formula; symmetry; functional; remark; undoped carriers of each sign (300 K) [per cm³]; undoped carriers of each sign (600 K) [per cm³]; undoped carriers of each sign (900 K) [per cm³]
rhombohedral BiAuSeS; R3m; r2SCAN with spin–orbit coupling; The undoped crystal's own electrons and holes change the coefficient by 10 μV/K or more up to 10¹⁹ per cm³ at 600 K and up to 10²⁰ at 900 K, and the second set's often at heavier doping and lower temperature too. Those values, of which some even have their sign reversed, hang on the gap, and on giving electrons and holes the same relaxation time. r2SCAN usually makes a gap too narrow. HSE06 gives these bands a gap of 0.71 eV; 1.4e+16; 1.9e+18; 1.3e+19